First-principles data

Task: estimate the r2SCAN+rVV10 result for orthorhombic AlIn₂N₃ in Cmc2₁.
Answer: formation energy -0.65 eV/atom

Q: What does r²SCAN give for monoclinic Ba₂HfO₁₂Sr₂Zr₃ in P2₁?
A: The formation energy is -3.60 eV/atom.